Calculations on a C atom (in C5H5Mg; bonded to H and 2 C, and to N of the surface) of reacted MgCp2 (split into C5H5Mg (on N and Si) and C5H5 (on Si)) on clean (0001) surface of β-Si3N4 (coverage = 0.67/nm2) with r2SCAN+rVV10 (remark: the surface is metastable, as it has a lower form; other products may be lower) yield a carbon–hydrogen bond length of 1.09 Å, a smallest bonded C–C distance of 1.57 Å, a largest bonded C–C distance of 1.59 Å, a C–N(surf) bond length of 1.47 Å and a perpendicular height above the outermost heavy atom of the adsorbate-free substrate of 0.9 Å.